First-principles data

## AlCrTi in Amm2
HSE results
theoretical bandgap: 0.00 eV

## Al$_7$Au$_3$Ho in R$\bar{3}$c
r²SCAN results
average QTAIM atomic volume of Ho: 16.6 Å3
average QTAIM atomic volume of Au: 36.0 Å3
average QTAIM atomic volume of Al: 10.1 Å3